Calculated properties

crystal	functional	remark	result
ErAs(100) (Fm-3m)/NaBr(100) (Fm-3m) stack	r2SCAN+rVV10	this method failed a lab check: work of separation	ideal work of separation (W_sep) 0.849 J m⁻²
P63/mmc TaS2(0001) on Pm-3n W(111)	r2SCAN+rVV10	-	ideal work of separation (W_sep) 2.76 J m⁻²; shortest nearest-neighbour distance across the interface 2.33 Å; contact potential difference Φ(film) − Φ(substrate) 1.82 eV